We ran r²SCAN and HSE06 on BaO$_6$RhTe (P312) and found that its largest longitudinal e is 0.21 C/m², its largest longitudinal d is 2.8 pC/N, its largest shear d is 6.2 pC/N, its size of hydrostatic d is 0.0 pC/N, its largest longitudinal g is 26.5 mV m/N and its largest thickness coupling k2 is 0.2 %. We ran r²SCAN + spin-orbit coupling on holes in CsGeS$_5$Ta (P$\bar{1}$) (remark: The undoped crystal's own electrons and holes change the coefficient by 10 μV/K or more up to 10¹⁸ per cm³ at 900 K, and the second set's often at heavier doping and lower temperature too. Those values hang on the gap, and on giving electrons and holes the same relaxation time. r2SCAN usually makes a gap too narrow. HSE06 gives these bands a gap of 1.70 eV) and found that its Seebeck coefficient at 900 K (doping 1e+18 per cm³) is 470 μV/K, its Seebeck coefficient at 900 K (doping 1e+19 per cm³) is 585 μV/K, its Seebeck coefficient at 900 K (doping 1e+20 per cm³) is 391 μV/K and its Seebeck coefficient at 900 K (doping 1e+21 per cm³) is 198 μV/K. When scheelite-type NaO$_4$Tc is calculated with DFT (r2SCAN), the strongest infrared line is 906 cm-1, the strongest infrared line's intensity is 1032 km/mol, the total infrared intensity is 2214 km/mol and the highest polar longitudinal frequency is 966 cm-1. We ran DFT (r2SCAN) on tilasite (AsCaFMgO$_4$) and found that its highest phonon frequency is 893 cm-1, its highest longitudinal phonon frequency at gamma is 893 cm-1, its mean phonon frequency is 381 cm-1, its Debye temperature of the mean phonon frequency is 730 K, its widest phonon gap is 173 cm-1 and its zero point energy is 70.8 meV/atom. We ran DFT (r2SCAN) on AsRuTe (P2$_1$/c) and found that its highest phonon frequency is 287 cm-1, its highest longitudinal phonon frequency at gamma is 287 cm-1, its mean phonon frequency is 183 cm-1, its Debye temperature of the mean phonon frequency is 352 K, its widest phonon gap is 0 cm-1 and its zero point energy is 34.1 meV/atom. We ran DFT (r2SCAN) on AgAlS$_2$ (R$\bar{3}$m) (remark: without LO-TO splitting) and found that its highest zone-center phonon is 463 cm⁻¹. We ran DFT (r2SCAN) on BaSc2Si3O10 (P21/m) (remark: without LO-TO splitting) and found that its highest zone-center phonon is 1086 cm⁻¹. When Cd$_2$Nb$_2$O$_7$ (Ima2) is calculated with DFT (r2SCAN), the mean on site force constant (Cd) is 92 N/m, the mean on site force constant (Nb) is 451 N/m and the mean on site force constant (O) is 193 N/m. We ran DFT (r2SCAN) on As$_2$Ca$_2$Mg$_2$O (I4/mmm) and found that its rms displacement at 298 K (O, c) is 0.087 Å and its rms displacement at 298 K (O, perpendicular to c) is 0.075 Å. When CaO$_8$P$_2$Sr$_2$ (R$\bar{3}$m) is calculated with DFT (r2SCAN), the volume is 12.4 Å³ per atom. We ran r²SCAN+U on La$_4$MnO$_{13}$Si$_3$ (P6$_3$) (600 K) and found that its lattice thermal conductivity (a) is 1.3 W/(m K), its lattice thermal conductivity (b) is 1.3 W/(m K) and its lattice thermal conductivity (c) is 1.3 W/(m K). When FeGa$_3$ (P4$_2$/mnm) (300 K) is calculated with DFT (r2SCAN), the median free path (heat carriers) is 57 nm, the median speed (heat carriers) is 2.7 km/s and the median lifetime (heat carriers) is 17 ps.